At the DFT (PBEsol) level, hexagonal Fe₇Mo (space group P6̄m2) (remark: doubtful) shows a DOS near EF (about ±0.2 eV) of 1.045 states/eV per atom and a largest local spin magnetic moment μ_spin of 1.109 Bohr magnetons.
At the PET-OMat-S (machine-learned potential) level, rhombohedral NbAl₂Hf₂N₅ (space group R3̄m) shows a softest optical mode frequency at q = 0 (negative if unstable) of 80.24 cm⁻¹.
At the DFT (PBEsol) level, hexagonal HgBaGe (space group P6₃/mmc) shows a ΔEf of -0.58 eV per atom.
According to DFT (r2SCAN), rhombohedral Sn₂Cd₂MgTe₅ (space group R3̄m) has a ΔEf of -0.46 eV per atom.